Simulation summary

Within r2SCAN+rVV10, orthorhombic K₂CrBr₄ [Cmce, no. 64] (remark: the magnetic order is undecided) is found to have a maximum local magnetic moment of 3.57 μ_B, a saturation magnetisation μ_0M_s of 0.21 T and a magnetic energy difference ΔE = E_other − E_FM (lowest-energy other order) of 0.0 meV per magnetic atom.
CsMnFeN2 [Cmme] was studied in DFT-r2SCAN, where its maximum local magnetic moment equals 3.22 μ_B, its saturation magnetisation μ_0M_s equals 0.00 T and its magnetic energy difference ΔE = E_other − E_FM (lowest-energy other order) equals -572 meV per magnetic atom.
cubic Co₂FeGa [Fm3̄m, no. 225] was studied in DFT-PBE, where its maximum local magnetic moment equals 2.77 μ_B, its saturation magnetisation μ_0M_s equals 1.25 T, its magnitude of the spin polarisation P at the Fermi energy equals 68 % and its magnetic energy difference ΔE = E_other − E_FM (lowest-energy other order) equals 141 meV per magnetic atom. When Co2FeGa (Fm-3m) is measured, the saturation moment per atom is 1.29 μB (at 4.2 or 5 K).
Within DFT-r2SCAN, triclinic Na₂WTcO₆ [P1̄, no. 2] is found to have a maximum local magnetic moment of 1.25 μ_B, a saturation magnetisation μ_0M_s of 0.00 T and a magnetic energy difference ΔE = E_other − E_FM (lowest-energy other order) of -168 meV per magnetic atom.
rhombohedral MgRuF₆ [R3̄, no. 148] was studied in DFT-r2SCAN, where its maximum local magnetic moment equals 1.19 μ_B, its saturation magnetisation μ_0M_s equals 0.23 T and its magnetic energy difference ΔE = E_other − E_FM (lowest-energy other order) equals 0.0 meV per magnetic atom.
Mn3ZnGa [I4mm] was studied in DFT-r2SCAN (remark: the magnetic order is undecided), where its maximum local magnetic moment equals 3.81 μ_B, its saturation magnetisation μ_0M_s equals 0.70 T and its magnitude of the spin polarisation P at the Fermi energy equals 16 %.
Within DFT-r2SCAN, rhombohedral Co₃V₃S₈ [R3̄m, no. 166] is found to have a maximum local magnetic moment of 2.19 μ_B, a saturation magnetisation μ_0M_s of 0.00 T and a magnetic energy difference ΔE = E_other − E_FM (lowest-energy other order) of -78 meV per magnetic atom.
Within r2SCAN+U, cubic Li₂NbV₃O₈ [P4₃32, no. 212] (remark: the magnetic order is undecided) is found to have a maximum local magnetic moment of 1.51 μ_B and a saturation magnetisation μ_0M_s of 0.47 T.
tetragonal MnBe₂B₂ [I4/mmm, no. 139] was studied in DFT-r2SCAN, where its maximum local magnetic moment equals 2.92 μ_B, its saturation magnetisation μ_0M_s equals 0.00 T, its magnitude of the spin polarisation P at the Fermi energy equals 0.0 % and its magnetic energy difference ΔE = E_other − E_FM (lowest-energy other order) equals -81 meV per magnetic atom.
cubic RaV₂H₆ [Fd3̄m, no. 227] was studied in DFT-r2SCAN, where its maximum local magnetic moment equals 1.64 μ_B, its saturation magnetisation μ_0M_s equals 0.00 T and its magnetic energy difference ΔE = E_other − E_FM (lowest-energy other order) equals -278 meV per magnetic atom.
trigonal CaMgMnBi₂ [P3̄m1, no. 164] was studied in DFT-HSE06, where its maximum local magnetic moment equals 4.54 μ_B, its saturation magnetisation μ_0M_s equals 0.00 T and its magnetic energy difference ΔE = E_other − E_FM (lowest-energy other order) equals -128 meV per magnetic atom.
Li3Mn5N8 [R-3m] was studied in DFT-r2SCAN, where its maximum local magnetic moment equals 3.00 μ_B, its saturation magnetisation μ_0M_s equals 1.20 T, its magnitude of the spin polarisation P at the Fermi energy equals 99 % and its magnetic energy difference ΔE = E_other − E_FM (lowest-energy other order) equals 12 meV per magnetic atom.
Within r2SCANh, monoclinic Ag₂MnTe₂ [Cc, no. 9] is found to have a maximum local magnetic moment of 4.41 μ_B, a saturation magnetisation μ_0M_s of 0.00 T and a magnetic energy difference ΔE = E_other − E_FM (lowest-energy other order) of -64 meV per magnetic atom.
Within DFT-r2SCAN, ScFe4Ga8 [I4/mmm] is found to have a maximum local magnetic moment of 2.27 μ_B, a saturation magnetisation μ_0M_s of 0.51 T, a magnitude of the spin polarisation P at the Fermi energy of 35 % and a magnetic energy difference ΔE = E_other − E_FM (lowest-energy other order) of 15 meV per magnetic atom.
monoclinic Rb₄MnSe₃ [Cc, no. 9] was studied in DFT-PBE, where its maximum local magnetic moment equals 4.07 μ_B, its saturation magnetisation μ_0M_s equals 0.00 T and its magnetic energy difference ΔE = E_other − E_FM (lowest-energy other order) equals -3 meV per magnetic atom.
Within DFT-PBE, Gd3CHSe2 [P63/mmc] is found to have a maximum local magnetic moment of 6.89 μ_B, a saturation magnetisation μ_0M_s of 0.60 T and a magnetic energy difference ΔE = E_other − E_FM (lowest-energy other order) of -2 meV per magnetic atom.
Within DFT-r2SCAN, tetragonal Na₂AcCmPo₄ [I4̄m2, no. 119] is found to have a maximum local magnetic moment of 6.89 μ_B, a saturation magnetisation μ_0M_s of 0.00 T and a magnetic energy difference ΔE = E_other − E_FM (lowest-energy other order) of -4 meV per magnetic atom.
Within DFT-r2SCAN, tetragonal KCoO₂ [P4₁2₁2, no. 92] is found to have a maximum local magnetic moment of 2.53 μ_B, a saturation magnetisation μ_0M_s of 0.00 T and a magnetic energy difference ΔE = E_other − E_FM (lowest-energy other order) of -273 meV per magnetic atom.
Within DFT-r2SCAN, fluorite neptunium dioxide is found to have a maximum local magnetic moment of 2.69 μ_B, a saturation magnetisation μ_0M_s of 0.87 T and a magnetic energy difference ΔE = E_other − E_FM (lowest-energy other order) of 11.9 meV per magnetic atom.
Within r2SCAN+rVV10, hexagonal molybdenum triiodide [P6̄2m, no. 189] is found to have a maximum local magnetic moment of 2.05 μ_B, a saturation magnetisation μ_0M_s of 0.00 T and a magnetic energy difference ΔE = E_other − E_FM (lowest-energy other order) of -525.1 meV per magnetic atom.
Within r2SCAN+rVV10, hexagonal NeMoI₃ [P6̄, no. 174] is found to have a maximum local magnetic moment of 2.02 μ_B and a saturation magnetisation μ_0M_s of 0.00 T.
tetragonal AlRuO₄ [I4₁md, no. 109] was studied in DFT-HSE06, where its maximum local magnetic moment equals 1.52 μ_B and its saturation magnetisation μ_0M_s equals 0.00 T.
Within DFT-r2SCAN, monoclinic RbCr₅Te₆Se₂ [C2/m, no. 12] is found to have a maximum local magnetic moment of 3.11 μ_B, a saturation magnetisation μ_0M_s of 0.47 T and a magnetic energy difference ΔE = E_other − E_FM (lowest-energy other order) of 7 meV per magnetic atom.
tetragonal YbPt₅P [P4/mmm, no. 123] was studied in DFT-r2SCAN, where its maximum local magnetic moment equals 0.65 μ_B, its saturation magnetisation μ_0M_s equals 0.07 T, its magnitude of the spin polarisation P at the Fermi energy equals 78 % and its magnetic energy difference ΔE = E_other − E_FM (lowest-energy other order) equals 2.1 meV per magnetic atom.